Calculated properties

## Ca5MgS6(010) surface in C2/m, 5.9 Å thick film
PBEsol results
γ_surf: 1.05 J/m^2